DFT results

| Crystal | Case | Functional | Remark | Bader charge of the attacked Hf [e] | Bader charge of the leaving O [e] | Bader charge of the molecule's S [e] | Bader charge of the transferred H [e] |
|---|---|---|---|---|---|---|---|
| amorphous HfSiO4 | reaction Hf-O + H2S → Hf-SH + H-O of one molecule with one Hf-O bond, at one 2.07 Å bond picked as typical, with the attacked Hf bonded to 6 O, and the leaving O to 1 Si and 2 Hf at angles of 100° and 141° to the bond, with the molecule beside it, before it reacts | r2SCAN+rVV10 | a learned potential made the glass | 2.67 | -1.44 | 0.16 | -0.08 |